Calculated properties

Task: estimate the r2SCAN result for a neutral Ga vacancy (site 1 of 3) in Sr2Au3Ga4Bi (space group P-4m2) (30-atom cell).
Answer: mean outward shift of the defect site's first shell of neighbours 0.039 Å and largest shift of a host atom 0.159 Å

Q: What does r²SCAN-L give for a neutral H interstitial in WMo₂VSe₈ (space group Pmm2) (24-atom cell, from the pure elements) (remark: doubtful: it includes the strain energy of another functional's geometry)?
A: The defect formation energy is -0.14 eV.

Task: estimate the HISS result for the (112̄0) Ga₄BAs₄Sb surface (space group R3m) (7.9 Å film).
Answer: calculated band gap 1.60 eV

Task: estimate the HSE06+D3(BJ) result for Cl on the S site (site 4 of 4) in TaW₃S₈ (space group Imm2) (1 in 16).
Answer: density of states within about 0.4 eV of the Fermi level 0.128 states/eV per atom